Calculated properties

Crystal & Case & Method & Remark & Quadrupole coupling constant χ(⁷Li) [MHz] \\
\hline
AlN & Ca atom occupying an Al lattice site neighboring a Li atom occupying an Al lattice site (CaAl–LiAl), charge 0, spin 1/2, about C1 symmetry, nucleus: Li with 4 N at 1.87 to 2.04 Å, part of the defect, 2.04 Å from the atom with the most spin & DD-PBE0 on HSE06 geometries & the sign means little, as η is near 1 & 0.41 \\